Calculated properties

[transition-state theory on HSE06-D3(BJ)//r2SCAN+rVV10 with a ωB97M-V cluster correction] Si(110), with one H on each top Si atom, etch step (*Si)(*SiH)2Si(OCH3) + HF(g) → (*Si)(*SiH)SiF(OCH3) + *SiH2 (HF breaking the Si-Si chain bond), 1.25 nm² cell (remark: r2SCAN+rVV10 missed its lab check on barriers): log10 of the reaction rate per free site in s⁻¹ from the gas phase at 1 Torr and 25 °C = -24.6, log10 of the reaction rate per free site in s⁻¹ from the gas phase at 1 Torr and 250 °C = -12.8, log10 of the reaction rate per free site in s⁻¹ from the gas phase at 1 Torr and 600 °C = -6.5, log10 k (k in s⁻¹, reaction from the adsorbed state, 25 °C) = -18.7, log10 k (k in s⁻¹, reaction from the adsorbed state, 250 °C) = -5.3
[rev-vdW-DF2//r2SCAN+rVV10] N/Rh(111) with 1.3 N atoms nm⁻² adsorbed on the originally clean surface, reaction N(g) → N(surface), 0.75 nm² surface cell (remark: r2SCAN+rVV10 missed its lab check; its electronic state is in doubt; r2SCAN+rVV10's magnetism here may be an artefact): mean reaction energy between zero coverage and this coverage = -5.65 eV
[transition-state theory on HSE06-D3(BJ)//r2SCAN+rVV10] (0001) surface of β-Si3N4 covered with NH2 (6.0 nm⁻²) and NH (6.0 nm⁻²), reaction N-AlMeCl* + N2H4 → N-AlCl(NHNH2)* + CH4 (co-reactant's ligand exchange; following N-H* + AlMe2Cl → N-AlMeCl* + CH4; the grafted Al is bonded to one N and two NH2 of the surface), 1.50 nm² supercell (remark: r2SCAN+rVV10 missed its lab check on barriers): base-10 logarithm of the forward reaction rate constant (s⁻¹) from the adsorbed complex at 300 °C = -0.3, base-10 logarithm of the forward reaction rate constant (s⁻¹) from the adsorbed complex at 400 °C = 1.4
[HISS] monoclinic indium gallium zinc oxide (InGaZnO4) (space group P2/m, No. 10), Li(Zn)–N(O) pair, cation-ordered structure, O site coordinated by 2 Ga + 2 Zn, average distance 2.03 Å, total magnetic moment 0 μB for q = 0 and 1 μB for q = -1, metastable configuration for q = 0 (remark: one charge is never the lowest (negative U); a lower electronic state was found; this method missed its lab check): trap level Et − Ev (0/−) = 0.51 eV, trap depth Ec − Et (0/−) = 3.53 eV